DFT results

r2SCAN meta-GGA run on Pr4O4Se3 [Amm2] finished: c_v at 298 K = 0.280 J g⁻¹ K⁻¹
r2SCAN meta-GGA run on alpha-quartz GeO2 finished: c_v at 298 K = 0.498 J g⁻¹ K⁻¹